According to r2SCAN+rVV10, SnC₁₁ [P6̄m2, #187] has a calculated bandgap energy of 0.00 eV.